| compound | case | method | remark | effective correlation energy U for defect charge q = -2 [eV] |
|---|---|---|---|---|
| a Ga vacancy near the interface of HfO2 on GaAs(110) | 5.0 Å into the GaAs from interface 2, the lower (110) face of GaAs against HfO2, at a site bonded to 4 As | HSE06 | one site in one model; a broken-symmetry spin state; this method missed its lab check | 0.34 |